r2SCAN meta-GGA predicts that an In atom (bonded to 5 O; 3.65 Å from the defect) at an O vacancy (charge 0; the missing O was bonded to 1 In, 1 Ga and 1 Zn; nearest metals In at 1.6 Å, Ga at 1.7 Å, Zn at 1.8 Å, In at 3.7 Å and Zn at 4.0 Å) in InGaZnO4 (amorphous, low density, 4.75 g/cm³) (remark: such values missed their lab check, which had only other elements; a learned potential made the glass) has a quadrupole coupling C_Q of ¹¹⁵In of -152 MHz and a field-gradient asymmetry η of 0.65.